When monoclinic Nb$_2$TaSe$_6$H$_3$ (Cm, monoclinic) (33% unlike-species pairs, Cm ordering) is calculated with B1WC (remark: doubtful: it includes the strain energy of another functional's geometry), the energy relative to the Cm order with 67% unlike pairs is 0.377 meV/atom.